DFT results

* Ba7Pd(BO3)6 (11-20) (space group R-3, rhombohedral), top layer half a layer of Ba2O2, then Ba: r2SCAN change in distance of the outermost O atoms from the slab midplane on relaxation -0.12 angstrom, change in distance of the outermost Ba atoms from the slab midplane on relaxation -0.26 angstrom